Calculated properties

| crystal | space group | case | theory | result |
|---|---|---|---|---|
| Sr3CaSc3In4GaO16 | Pm | - | r²SCAN | mass density 5.79 g cm⁻³; decomposition energy ΔEd (compound minus competing phases) 34 meV per atom; cohesive energy 5.52 eV/atom |
| calcium-ferrite-type CaGa2O4 | Pnma | no spin | r²SCAN | mass density 5.61 g cm⁻³; cohesive energy 5.16 eV/atom |
| Sc4As3Se | Pm-3m | - | r²SCAN | mass density 4.92 g cm⁻³; decomposition energy ΔEd (compound minus competing phases) 8 meV per atom; cohesive energy 5.10 eV/atom; D(EF) 0.24 per eV per atom |
| NaFePtO4 | Pmc21 | - | r²SCAN+U | mass density 7.45 g cm⁻³; decomposition energy ΔEd (compound minus competing phases) -21 meV per atom |
| LiCa2Pd6 | Fm-3m | - | r²SCAN | mass density 7.87 g cm⁻³; decomposition energy ΔEd (compound minus competing phases) 135 meV per atom; cohesive energy 3.83 eV/atom; D(EF) 0.36 per eV per atom |
| Na3W2O7 | Cmc21 | - | r²SCAN+rVV10 | mass density 6.37 g cm⁻³; decomposition energy ΔEd (compound minus competing phases) 37 meV per atom; cohesive energy 5.65 eV/atom; D(EF) 0.23 per eV per atom |
| Sc2AsSe | P63/mmc | - | r²SCAN | mass density 4.90 g cm⁻³; decomposition energy ΔEd (compound minus competing phases) -12 meV per atom; D(EF) 0.54 per eV per atom |
| Na3IrB | P4/nmm | - | r²SCAN | mass density 3.65 g cm⁻³; decomposition energy ΔEd (compound minus competing phases) 40 meV per atom; cohesive energy 3.47 eV/atom; D(EF) 0.29 per eV per atom |